Simulation summary

Within PBEsol, cubic Al3BP4 (#215) is found to have a volume of 18 Å³/atom.